First-principles data

Within DFT (r2SCAN), the (0 1 1) orthorhombic La₄PdAu₃ surface [Pmm2, orthorhombic] (Au-terminated, with Au and La beneath) is found to have an electron work function of 3.7 eV. O replacing Te (O_Te) in monoclinic Bi₂Te₃ [C2/m, monoclinic] (most favourable growth environment for this defect, position 4i, (x, y, z) = (0.36, 0, 0.5)) was studied in r2SCAN+rVV10 with HSE06 band edges, where its formation energy (EF = Eg/2) equals 0.94 eV.